Calculated properties

Crystal & Theory & Lattice parameter a [angstrom] & Cell parameter along the c axis [angstrom] & experiment \\
\hline
khatyrkite (Al$_2$Cu) & DFT (r2SCAN) & 6.014 & 4.777 & a = 6.04, c = 4.86 Å (Fe2B type) \\